Computed values

crystal, symmetry, system, functional, result
3R-molybdenum disulphide, "R3m, #160", molybdenum-site lead (Pb_Mo), r²SCAN+rVV10, Bader charge of the Pb atom (defect charge -1) 1.15 e; Bader charge of the Pb atom (defect charge -2) 1.16 e
zinc-blende BP, F-43m, Pb on B's site, r2SCAN, Bader charge of the Pb atom (defect charge +1) 0.60 e; Bader charge of the Pb atom (defect charge 0) 0.55 e